Simulation summary

With hybrid DFT (HSE06), we obtain for the (100) surface plane of tetragonal BaCa₃Pd [I4mm] (5.7 Å thick film) (remark: doubtful: the gap is so narrow that the bands may be crossed or inverted) a calculated bandgap of 0.1 eV.

Calculations on the (010) surface plane of orthorhombic TiNb₂Mo₃ [Amm2] (6.8 Å thick film) with r²SCAN+D3(BJ) yield a calculated bandgap of 0.0 eV.

With hybrid DFT (HSE06), we obtain for the (001) surface plane of monoclinic Pd₂InSb [P2₁/c] (15.4 Å thick film) a calculated bandgap of 0.0 eV.

Calculations on the (101̄0) surface plane of hexagonal Ni₅Si [P6̄2m] (3.7 Å thick film) with hybrid DFT (HSE06) yield a calculated bandgap of 0.0 eV.